Simulation summary

Pb3Si5 (Pmm2) by DFT (PBE) -> E_f 0.4 eV per atom